Calculated properties

Formula	Space group	Method	Effective mass of electrons [mₑ]
CsLiSe	P42/mmc	HSE06	0.34